r2SCAN run on C2GdMo in Pnma finished: formation energy = -0.3 eV per atom
HSE06 with spin-orbit coupling run on Bi3O3(OH)F2 in P1 finished: valley splitting at the valence band maximum (HSE06) = 73 meV, Eg^dir − Eg (HSE06+SOC) = 0.11 eV
r2SCAN run on AlLiS4Zn2 in Pc finished: calculated E_gap = 3.5 eV
r2SCAN run on Cu10Gd2P7 in P-3m1 (remark: the magnetic order is undecided) finished: net magnetic moment μ = 0.0 Bohr magnetons per atom
PBE run on KPrGeSe4 in P21 finished: formation energy = -1.1 eV per atom
r²SCAN+U run on Mn2Ni5O8 in Immm finished: ρ = 5.94 g/cm3, decomposition energy (negative if stable) = 34 meV/atom
r²SCAN+U run on Fe11O16 in Pm finished: ρ = 4.81 g/cm3
r²SCAN+rVV10 run on AgAl2NaSe4 in I-4 finished: formation energy = -0.9 eV per atom
PBE run on EuGe in P4/mmm finished: net magnetic moment μ = 0.0 Bohr magnetons per atom
r²SCAN+D3 run on bromine (Br) in Fm-3m finished: ρ = 5.24 g/cm3, decomposition energy (negative if stable) = 688 meV/atom, density of states at the Fermi energy = 1.62 per eV per atom [observed: Br (solid, Cmce): density 4.1 g/cm³ (solidified)]
r²SCAN+rVV10 run on honeycomb sodium iridate finished: ρ = 7.13 g/cm3, decomposition energy (negative if stable) = 10 meV/atom, cohesive energy of the solid = 4.47 eV per atom, density of states at the Fermi energy = 0.14 per eV per atom
LDA run on AsBiY2 in R-3m, compare: mixture finished: volume in the local-density approximation = 26.10 Å³/atom, LDA formation energy = -1.297 eV per atom
r2SCAN run on vanadium ditelluride (VTe2) in R3m finished: calculated E_gap = 0.2 eV
r2SCAN run on Fe2Na3O6 in P1 finished: mean atomic volume = 11 Å³/atom
r²SCAN+rVV10 run on K2TaBr6 in I4/mmm finished: ρ = 4.37 g/cm3, cohesive energy of the solid = 3.58 eV per atom
r2SCAN run on CoCuF6 in Pnn2 finished: highest magnetic moment on any atom = 1.13 Bohr magnetons, μ0M = 0.00 T, magnetic energy difference ΔE = E_other − EFM (lowest-energy other order) = -36 meV per magnetic atom